CoNbB in Pnma, No. 62
functional: r2SCAN
width of the photon-energy range with indefinite permittivity: 0.00 eV
C*ab: 5
CIELAB L*: 79
red–green coordinate a*: 1
b* value: 4
plasma energy (minimum over polarisation directions): 3.13 eV